DFT results

formula & symmetry & system & functional & remark & result \\
\hline
the reaction CH2CHCH2* → CH2CCH2* + H* on Si-terminated NiSi2(111) precovered with 5.2 CH3 per nm² & - & 1.15 nm² cell & rev-vdW-DF2 & - & d(C–H) at the transition state for the bond being cleaved 1.73 angstrom; modulus of the imaginary harmonic frequency of the transition structure on a rigid slab 897 1/cm; net atomic Bader charges summed over the adsorbate in the transition state -1.68 e; ZPVE correction to the forward barrier height -0.17 eV \\
WN (tungsten mononitride) & No. 221 & Ir(N) defect & DFT (r2SCAN) & not checked against measurements & E_sol(Ir) vs. bulk Ir and N2 4.27 eV \\
one Hf atom filling a single Ti vacancy 0.8 Å beneath the Si/Ti-terminated (210) facet of TiSi & - & b shortest, a longest axis (b < c < a) & rev-vdW-DF2 & this method missed its lab check on pure metals & reaction energy ΔE for host + Hf(s) → Hf-substituted host + Ti(s) 0.02 eV; E_seg (vs. equivalent site 5.1 Å deep, negative when this site is preferred) -0.08 eV \\
cubic yttrium oxide & No. 206 & N(O) defect, net magnetization 2 μB (q = +3), 1 μB (q = +2) & HISS & it has rearranged away from the named sites; one charge is never the lowest (negative U) & configuration coordinate displacement ΔQ for the +3/+2 transition 2.56 amu^½ Å; maximum displacement of any atom between the q = +3 and q = +2 geometries 0.17 angstrom \\
all-amorphous Al2O3-on-InGaZn4O7 stack & - & Al atom (bonded to 5 O at 1.75 to 2.08 Å; bonded to the added O; 2.1 Å into the amorphous Al2O3 from the interface) at interstitial O (charge -2; 0.3 Å into the amorphous Al2O3 from the interface) in a stack & HSE06 ΔSCF & atoms' shifts narrowly missed their lab check; one small model of the interface; includes a wider rearrangement of the stack; atoms move off their sites; the frozen core made Al's shifts 12% off in test molecules & XPS binding-energy shift of Al 2p from the same atom's defect-free value -1.46 eV \\
amorphous InGaZnO4 slab bearing 6.9 OH per square nanometer of surface & - & band of the bend of OH bonded to Ga and In (the lower in wavenumber of 2 such; one mode per cell) at the reacting site before the step O-AlCl2* + H2O → O-AlCl(OH)* + HCl (earlier: AlCl3 monomer binds at O-H and loses Cl as HCl), in-plane cell area of 1.2 nm² & DFT-PBEsol & not checked against measurements; one small patch, and a learned potential made the glass; rough, from few k-points & in-plane IR intensity per cell (x + y) 73 km/mol \\
MFM capacitor at V = 0 (film: Pca21 Hf0.5Zr0.5O2 (001), both electrodes: TiN (111) with Ti termination) & - & N = 8 cation planes, ordered alloy, strained rock-salt TiN fitted to the film, atomically sharp single-domain model, polarization referenced to cubic fluorite, Mo replacing the electrode metal in the plane touching the top interface, polarization directed away from the top interface & r²SCAN+rVV10 & not checked against measurements; the film became distorted at an interface & electric field in the film perpendicular to the interfaces (positive in the polarisation direction) -5.6 MV/cm \\
gas-phase ion-pair formation e⁻ + Ni(CO)2(NCMe) → Ni(CO)(NCMe)⁻ (rearranged) + CO⁺ + e⁻ & - & NCMe: acetonitrile & PBE0-D3(BJ)//ωB97X-D3(BJ) & not checked against measurements; the double hybrid and the other functionals disagree & thermodynamic threshold energy at 0 K 14.74 eV \\
the reaction N2O* → NO* + N* on Mo(110) precovered with 8.9 Cl per nm² & - & 1.12 nm² cell & optB88-vdW//rev-vdW-DF2 & the same calculation in rev-vdW-DF2 missed its lab check on clean surfaces' barriers; the layer rearranges into a higher form than its reference, and a lower one may exist; the clean surface's value is doubtful & difference in gas-referenced transition-state energy between the covered and clean surfaces (covered − clean) 1.86 eV \\
adsorbate-free Ag(111) surface & - & ordered monolayer of the alkyne C14H26 (R-C≡CH → RCC* + ½ H2, R = dodecyl), grafting density 5.56 molecules/nm², 2 per simulation cell & optB88-vdW on rev-vdW-DF2 geometries & this kind of calculation missed its lab check; such changes were mostly too negative; noisy by about 0.05 eV & work-function modification Δϕ due to the coating -1.64 eV \\
amorphous Ga-Zn-O with Ga:Zn = 1:5 & - & H atom (neighbours Zn at 1.72 Å (which has 2 O), Zn at 1.80 Å (3 O); nearest O at 2.75 and 2.79 Å) at an O vacancy holding one H (charge -1; as H on metal; the missing O was bonded to 4 Zn; nearest metals Zn at 1.6 Å, Zn at 1.8 Å, Zn at 1.8 Å, Zn at 2.5 Å and Zn at 3.4 Å) & LAK on r²SCAN geometries & such values missed their lab check, which had only other elements; a learned potential made the glass; metals trap two of the electrons, and in HSE06 such forms are almost never as stable as charge +1 & NQCC C_Q for ²H 0.064 MHz; electric-field-gradient (EFG) asymmetry η 0.12 \\
Hf0.5Zr0.5O2:Ti (Pca2₁, Ti on 12.5% of cation sites) & - & εxx = εyy = -2% referred to the polar phase's (111) plane, this phase's own lowest-energy orientation, one SQS realization, Hf14Zr14Ti4O64 & r²SCAN+rVV10 & not checked against measurements & calculated E_gap (counting any defect levels) 3.42 eV \\